Calculated properties

r2SCAN run on Zr6AuSn2 (P-62m) finished: distance between the nearest zirconium and gold atoms = 2.76 Å, distance between the nearest zirconium and tin atoms = 2.99 Å
r2SCAN run on BiAcLiH (#156) finished: distance between the nearest lithium and hydrogen atoms = 1.95 Å, distance between the nearest actinium and hydrogen atoms = 2.69 Å, distance between the nearest lithium and bismuth atoms = 2.70 Å
r²SCAN+rVV10 run on IrBi4 (R-3m) finished: distance between the nearest iridium and bismuth atoms = 2.81 Å
r2SCAN run on Pt2Cm5O12 (#12) finished: distance between the nearest platinum and oxygen atoms = 2.00 Å, nearest-neighbour distance d(Cm–O) = 2.32 Å